Formula; Symmetry; System; Theory; Remark; Result
SrSnF6; R-3, rhombohedral; -; r2SCAN meta-GGA; -; volume 13.2 Å³/atom
Mg5HgS2Se2Te2; P1, triclinic; -; r2SCAN meta-GGA; -; formation energy -1.17 eV/atom
RaS2; C2/c, monoclinic; (001) in-plane biaxial strain of +0.8%; HISS; -; "calculated smallest direct gap 3.464 eV; energy relative to the unstrained cell 0.642 meV/atom; mean in-plane stress, positive in tension 0.405 GPa"
2H delafossite CuAlO2; -; -4.5% [1-100] uniaxial strain; DD-RSH-CAM; -; calculated smallest direct gap 4.928 eV
Sc4Au3Tl; R-3m, rhombohedral; pressurized to 3 GPa; GGA-PBEsol; without LO-TO splitting; highest zone-center phonon 222 cm-1
K2SCl6; Fm-3m, cubic; -; vdW-DF-C09; -; formation energy -1.56 eV/atom
InGa2Al2N5; Cm, monoclinic; -; HLE16; doubtful; hole mass (harmonic mean over directions) 1.163 m_e
NaAlPH; P63mc; at 5 GPa; r2SCAN meta-GGA; without LO-TO splitting; highest zone-center phonon 1760 cm-1
AlB4N5; I-4, tetragonal; (001) in-plane biaxial strain of +1.5%; TM; -; volume 6.8 Å³/atom
PdNiGeSi; Pmn21; -; MS-PBEl; -; calculated band gap 0.00 eV
TiZrSn2Bi2; P4mm, tetragonal; -; DFT-LDA; -; "elastic constant C33 176.9 GPa; elastic constant C44 57.42 GPa; Poisson's ratio (Hill average) 0.227; longitudinal speed of sound in a polycrystal 4.248 km/s; transverse speed of sound in a polycrystal 2.524 km/s; elastic Debye temperature 293.4 K"
In5AlSb6; P-4m2; -; GGA-PBEsol; without LO-TO splitting; highest zone-center phonon 298 cm-1
GeSi2; I-4m2, tetragonal; -; GGA-PBEsol; -; volume 20.8 Å³/atom
La2RhAuC; P4/mmm, tetragonal; -; GGA-PBEsol; -; formation energy -0.52 eV/atom
Al2Te2ClI; P1, triclinic; -; HSE06+D3(BJ); -; calculated band gap 2.57 eV
VGeSi; I4mm; -; PET-OMAD-S (machine-learned potential); -; bulk modulus 158 GPa
Ti4IrAu; P4/mmm, tetragonal; -; HSE06 hybrid DFT; -; "elastic constant C33 209.9 GPa; elastic constant C44 121.9 GPa; Poisson's ratio (Hill average) 0.273; longitudinal speed of sound in a polycrystal 5.445 km/s; transverse speed of sound in a polycrystal 3.041 km/s; elastic Debye temperature 399.6 K"
SrAg5Cd; I-4m2, tetragonal; keeping the SrAg5In lattice; r2SCAN meta-GGA; -; density of states within about 0.2 eV of the Fermi level 0.386 states/eV per atom
In2Al2PBi3; R3m; -; r2SCAN meta-GGA; -; formation energy -0.07 eV/atom
ZnTiTeO6; P312; -; SevenNet-0 (machine-learned potential); -; volume 11.6 Å³/atom
ErPt5; P6/mmm, hexagonal; -; HSE06 hybrid DFT; -; calculated band gap 0.00 eV
Mg2HgZnS4; R3m, rhombohedral; -; PET-MAD-S 1.6 (machine-learned potential); without LO-TO splitting; highest zone-center phonon 403 cm-1
CdIn2SiN4; I-42m, tetragonal; pressurized to 10 GPa; HSE06 hybrid DFT; -; calculated band gap 1.82 eV
Hg3ZnSTe3; R3m, rhombohedral; (11-20) in-plane biaxial strain of +2.4%; Stillinger-Weber (force field); -; volume 30.6 Å³/atom